First-principles data

Crystal & Space group & Method & Near-Fermi-level density of states (DOS, window half-width ≈ 0.4 eV) [states/eV per atom] \\
\hline
W2Ti2CN & Imm2, No. 44 & revTPSS & 0.684 \\
SnGe & R-3m & r²SCAN & 0.152 \\